DFT results

Formula	Space group	Method	Bulk/shear modulus ratio	Longitudinal acoustic velocity [km/s]	Transverse sound velocity [km/s]	Average speed of sound [km/s]	θD [K]	κ_min [W/m·K]
C₁₆H₁₄CdN₄O₂Se₂	P2₁/c	r²SCAN+rVV10	2.29	2.97	1.56	1.74	230	0.66